zinc-blende GaP (F-43m) | HSE06 | calculated band gap: 2.26 eV [expt.: band gap 2.27 eV (zincblende, 300 K, indirect)]